DFT results

tetragonal Cr₃Ru (P4/mmm), (110)-oriented surface, 8.0 Å thick film / DFT (PBEsol) (remark: doubtful) / average DOS within approximately ±0.2 eV of the Fermi level 1.212 states/eV per atom / spin polarization near E_F 19.20 % / maximum spin magnetic moment on a single atom 1.225 Bohr magnetons
NaTmS2 (R-3m) / PBEsol+SOC / average DOS within approximately ±0.2 eV of the Fermi level 1.921 states/eV per atom / maximum spin magnetic moment on a single atom 1.488 Bohr magnetons / maximum on-site orbital magnetic moment (absolute value) 2.560 Bohr magnetons
tetragonal Co₂ZnAl₃ (P4/mmm), (101)-oriented surface, 10.9 Å thick film / DFT (r2SCAN) / average DOS within approximately ±0.2 eV of the Fermi level 0.301 states/eV per atom / spin polarization near E_F 27.04 % / maximum spin magnetic moment on a single atom 1.510 Bohr magnetons
RuCo2Ag (P3m1), (11-20) surface, 3.9 Å film / DFT (LDA) / average DOS within approximately ±0.2 eV of the Fermi level 1.490 states/eV per atom / spin polarization near E_F -36.03 % / maximum spin magnetic moment on a single atom 1.908 Bohr magnetons
rhombohedral NbV₂C₂ (R3̄m), (112̄0)-oriented surface, 10.5 Å thick film / HSE03 / average DOS within approximately ±0.2 eV of the Fermi level 0.450 states/eV per atom
tetragonal Y₈Al (I4/mmm), (110)-oriented surface, 14.8 Å thick film / DFT (r2SCAN) / average DOS within approximately ±0.2 eV of the Fermi level 1.782 states/eV per atom
orthorhombic AgAl (Pmmn) / DFT (PBEsol) / average DOS within approximately ±0.2 eV of the Fermi level 0.234 states/eV per atom / average v_F 8.609 10⁵ m/s
orthorhombic Ca₃MgIn (Cmcm) / DFT (LDA) / average DOS within approximately ±0.2 eV of the Fermi level 0.599 states/eV per atom
TaSn (P213), (001) surface, 10.8 Å film / DFT (r2SCAN) / average DOS within approximately ±0.2 eV of the Fermi level 0.444 states/eV per atom
rhombohedral W₇Cr₆ (R3̄m), (101̄1)-oriented surface, 4.1 Å thick film / DFT (r2SCAN) / average DOS within approximately ±0.2 eV of the Fermi level 1.122 states/eV per atom / spin polarization near E_F 16.47 % / maximum spin magnetic moment on a single atom 3.216 Bohr magnetons
HfZrCuSi4, (001) film, about 7 Å thick (on the ordered crystal's own axes), with Zn for the outermost Cu / DFT (r2SCAN) / average DOS within approximately ±0.2 eV of the Fermi level 0.397 states/eV per atom
BaSr, (001) film, about 10 Å thick, with La for the outermost Ba / hybrid DFT (HSE06) / average DOS within approximately ±0.2 eV of the Fermi level 0.874 states/eV per atom
tetragonal Ni₃GeSe₄ (I4̄2m), (100)-oriented surface, 13.4 Å thick film / vdW-DF-cx / average DOS within approximately ±0.2 eV of the Fermi level 0.743 states/eV per atom
rhombohedral Ta₄Mo₃ (R3m), (112̄0)-oriented surface, 6.8 Å thick film / DFT (PBEsol) / average DOS within approximately ±0.2 eV of the Fermi level 1.038 states/eV per atom
BaMgPdAl (R3m), (11-20) surface, 6.7 Å film / r²SCAN+SOC / average DOS within approximately ±0.2 eV of the Fermi level 0.831 states/eV per atom
MnP-type vanadium monosulfide, (010)-oriented surface, 9.5 Å thick film / hybrid DFT (HSE06) / average DOS within approximately ±0.2 eV of the Fermi level 0.350 states/eV per atom
orthorhombic ScAgGa (Immm) / r²SCAN+D3(BJ)-ATM / average DOS within approximately ±0.2 eV of the Fermi level 0.623 states/eV per atom
tetragonal CuSn₄ (P4/nbm), (101)-oriented surface, 6.4 Å thick film / DFT (LDA) / average DOS within approximately ±0.2 eV of the Fermi level 0.434 states/eV per atom
hexagonal Zr₆CuTe₂ (P6̄2m), (101̄0)-oriented surface, 6.6 Å thick film / optB88-vdW / average DOS within approximately ±0.2 eV of the Fermi level 1.516 states/eV per atom
tetragonal HfTa₄Si₃ (I4/mcm), (101)-oriented surface, 9.0 Å thick film / optB88-vdW / average DOS within approximately ±0.2 eV of the Fermi level 0.618 states/eV per atom
tetragonal ordered Hf₀.₄Zr₀.₄Ti₀.₂N (I4mm) / vdW-DF3-opt1 / average DOS within approximately ±0.2 eV of the Fermi level 0.362 states/eV per atom
trigonal SrLaAg₂Ge₂ (P3̄m1), (112̄0)-oriented surface, 6.8 Å thick film / DFT (r2SCAN) / average DOS within approximately ±0.2 eV of the Fermi level 0.683 states/eV per atom
monoclinic Ta₃Nb₈ (C2/m), (001)-oriented surface, 18.6 Å thick film / rev-vdW-DF2 / average DOS within approximately ±0.2 eV of the Fermi level 1.365 states/eV per atom
monoclinic W₂Mo₂Co (Cm) / DFT (r2SCAN) / average DOS within approximately ±0.2 eV of the Fermi level 0.675 states/eV per atom / spin polarization near E_F -2.64 % / maximum spin magnetic moment on a single atom 1.855 Bohr magnetons
Mg4Pt2GaGe, (11-20) film, about 11 Å thick (on the ordered crystal's own axes), with Ag for the outermost Mg / DFT (r2SCAN) (remark: doubtful) / average DOS within approximately ±0.2 eV of the Fermi level 0.458 states/eV per atom
Nb4C2SiGe (P-6m2), (11-20) surface, 4.8 Å film / HISS / average DOS within approximately ±0.2 eV of the Fermi level 0.259 states/eV per atom
tetragonal HfCo₂Al₅ (I4/mmm), (100)-oriented surface, 3.9 Å thick film / DFT (PBEsol) / average DOS within approximately ±0.2 eV of the Fermi level 1.163 states/eV per atom
hexagonal Ti₃Ir₂Ge₃ (P6̄2m), (101̄0)-oriented surface, 12.2 Å thick film / SOGGA / average DOS within approximately ±0.2 eV of the Fermi level 0.864 states/eV per atom
monoclinic Y₂Zr₂N₃ (C2/m), (001)-oriented surface, 16.6 Å thick film / LDA (VWN) / average DOS within approximately ±0.2 eV of the Fermi level 0.573 states/eV per atom
Ti₂VMo₂, (0001) thin film, thickness: approx. 14 Å, indexing: ordered cell, substitution: Hf for outermost Ti / DFT (LDA) / average DOS within approximately ±0.2 eV of the Fermi level 1.149 states/eV per atom
Ba2NiO4 (I4/mmm) / WC / average DOS within approximately ±0.2 eV of the Fermi level 1.200 states/eV per atom
rhombohedral Ru₅Rh (R32) / DFT (PBEsol) / average DOS within approximately ±0.2 eV of the Fermi level 0.876 states/eV per atom